DFT results

1. Ir5RhAl6 (Cmmm, no. 65): optB88-vdW electronic density of states near the Fermi level (within about 0.4 eV) 0.322 states/eV per atom
2. Sr2AuZn4Ge3 (C222, no. 21), Ca-for-Sr substitution (Ca_Sr), 1 in every 6 substituted: optB88-vdW electronic density of states near the Fermi level (within about 0.4 eV) 0.323 states/eV per atom
3. Sr2IrPt3Ga4 (C222, no. 21), In-for-Ga substitution (In_Ga) (site 3 of 3), 1 in every 12 substituted: r2SCAN meta-GGA electronic density of states near the Fermi level (within about 0.4 eV) 0.404 states/eV per atom
4. ScRh2CoC (P4/mmm, no. 123), Ir-for-Rh substitution (Ir_Rh), 1 in every 12 substituted: DFT (PBEsol) electronic density of states near the Fermi level (within about 0.4 eV) 0.413 states/eV per atom
5. Y2Pd6B (P4/mmm, no. 123), neutral Pd-site vacancy (V_Pd) (13-fold site), 36-atom host supercell: r2SCAN+SOC electronic density of states near the Fermi level (within about 0.4 eV) 0.338 states/eV per atom
6. AgCu4In (F-43m, no. 216), neutral Cu on the Ag site (Cu_Ag), 24-atom host supercell: r2SCAN meta-GGA electronic density of states near the Fermi level (within about 0.4 eV) 0.339 states/eV per atom
7. Zr3Fe (Cmcm, no. 63): AM05 electronic density of states near the Fermi level (within about 0.4 eV) 1.275 states/eV per atom
8. Sc4Rh2CuZn (R-3m): r2SCAN+D3(BJ) electronic density of states near the Fermi level (within about 0.4 eV) 0.587 states/eV per atom
9. MnGaAl (Amm2, no. 38), Fe-for-Mn substitution (Fe_Mn), 1 in every 12 substituted: r2SCAN meta-GGA electronic density of states near the Fermi level (within about 0.4 eV) 0.413 states/eV per atom, spin polarization near the Fermi level -14.33 %, net magnetic moment of the simulation cell (spin only) 23.29 μ_B, highest spin magnetic moment among all atomic sites 2.623 μ_B
10. Sr9In3O2 (P-3m1, no. 164), neutral In-site vacancy (V_In) (site 1 of 2), 28-atom host supercell: DFT (PBEsol) electronic density of states near the Fermi level (within about 0.4 eV) 0.728 states/eV per atom
11. Pd2AgSn (P4/mmm, no. 123), Zn-for-Pd substitution (Zn_Pd), 1 in every 16 substituted: SCAN+rVV10 electronic density of states near the Fermi level (within about 0.4 eV) 0.437 states/eV per atom
12. Hf2Nb2TaTi3C8 (P1): DFT (PBEsol) electronic density of states near the Fermi level (within about 0.4 eV) 0.269 states/eV per atom, frequency of the highest optical mode at Γ in the computed cell 742.7 cm⁻¹, mixing energy relative to HfNbTi2C4 and HfNbTa2C4 in the C2/m structure -11.93 meV/atom
13. Co4Ni3Cu3 (P3m1, no. 156): DFT (PBEsol) electronic density of states near the Fermi level (within about 0.4 eV) 0.977 states/eV per atom, spin polarization near the Fermi level -59.91 %, highest spin magnetic moment among all atomic sites 1.689 μ_B
14. CsCl-type TiRu: DFT (PBEsol) electronic density of states near the Fermi level (within about 0.4 eV) 0.292 states/eV per atom
15. SnW2MoS8 (P-6m2, no. 187), Nb-for-Mo substitution (Nb_Mo), 1 in every 4 substituted: rVV10 electronic density of states near the Fermi level (within about 0.4 eV) 0.158 states/eV per atom
16. ZrIn3 (I4/mmm, no. 139), neutral H interstitial (H_i), 36-atom host supercell: r2SCAN meta-GGA electronic density of states near the Fermi level (within about 0.4 eV) 0.321 states/eV per atom
17. HfTiGe (I4/mmm, no. 139), neutral B interstitial (B_i), 30-atom host supercell: DFT (PBEsol) electronic density of states near the Fermi level (within about 0.4 eV) 0.729 states/eV per atom
18. TaW3Si8 (C2/m, no. 12): rev-vdW-DF2 electronic density of states near the Fermi level (within about 0.4 eV) 0.210 states/eV per atom
19. YPd5Ga (P4/mmm), Cd substituting for Ga, 1 in 4: DFT (PBEsol) electronic density of states near the Fermi level (within about 0.4 eV) 0.533 states/eV per atom
20. dichromium boride (Cr2B) (Fddd, no. 70): DFT (PBEsol) electronic density of states near the Fermi level (within about 0.4 eV) 0.808 states/eV per atom
21. PtAl8 (I4/mmm, no. 139): MS1 electronic density of states near the Fermi level (within about 0.4 eV) 0.374 states/eV per atom
22. Ta2NbAl9 (I4/mmm, no. 139): r2SCAN+rVV10 electronic density of states near the Fermi level (within about 0.4 eV) 0.157 states/eV per atom
23. TiNb3Co8 (P3m1, no. 156): DFT (PBEsol) electronic density of states near the Fermi level (within about 0.4 eV) 1.441 states/eV per atom, spin polarization near the Fermi level -7.07 %, highest spin magnetic moment among all atomic sites 0.668 μ_B
24. WMoSn (I4/mmm, no. 139), Nb-for-Mo substitution (Nb_Mo), 1 in every 10 substituted: DFT-LDA electronic density of states near the Fermi level (within about 0.4 eV) 0.433 states/eV per atom
25. Ag2Cu4O7F (P1), close pair: r2SCAN meta-GGA electronic density of states near the Fermi level (within about 0.4 eV) 0.427 states/eV per atom, pair association energy (negative favors association) -0.121 eV
26. Nb10Si7 (P-31m, no. 162), neutral Nb self-interstitial (Nb_i), 34-atom host supercell: HSE06 hybrid DFT (remark: doubtful: the average over energy may be far from the value at the Fermi level itself, and can even change the other way) electronic density of states near the Fermi level (within about 0.4 eV) 0.392 states/eV per atom
27. TiCu3 (Pm-3m, no. 221): DFT-LDA electronic density of states near the Fermi level (within about 0.4 eV) 1.444 states/eV per atom, spin polarization near the Fermi level 8.13 %, highest spin magnetic moment among all atomic sites 0.379 μ_B
28. Hf4Zr2AlAs2 (Amm2, no. 38): DFT (PBEsol) electronic density of states near the Fermi level (within about 0.4 eV) 0.437 states/eV per atom, polycrystalline shear modulus in the Voigt-Reuss-Hill approximation 69.14 GPa, modulus of elasticity (Hill average) 176.9 GPa, frequency of the highest optical mode at Γ in the computed cell 433.6 cm⁻¹, mixing energy relative to Zr6AlAs2 and Hf6AlAs2 in the P-62m structure 27.51 meV/atom, Voigt-Reuss-Hill Poisson ratio ν_VRH 0.279
29. RuIn2 (P4/mmm), neutral In interstitial, 24-atom cell: AM05 electronic density of states near the Fermi level (within about 0.4 eV) 0.547 states/eV per atom
30. CaNi4Ga8 (C2/m, no. 12), Ge-for-Ga substitution (Ge_Ga) (site 3 of 4), 1 in every 16 substituted: N12 electronic density of states near the Fermi level (within about 0.4 eV) 0.367 states/eV per atom
31. Fe3Pt4Cu (P4/mmm), Cr substituting for Fe (site 1 of 2), 16.7% Cr: r2SCAN meta-GGA electronic density of states near the Fermi level (within about 0.4 eV) 0.648 states/eV per atom, spin polarization near the Fermi level -21.69 %, net magnetic moment of the simulation cell (spin only) 21.7 μ_B, highest spin magnetic moment among all atomic sites 3.394 μ_B
32. BaSrPt8B2 (P6/mmm, no. 191): AM05 electronic density of states near the Fermi level (within about 0.4 eV) 0.525 states/eV per atom